Formula & Symmetry & Method & Magnetic moment [μB per atom] \\
\hline
Co2Pd2Fe3 & #107 & HSE06 & 2.0 \\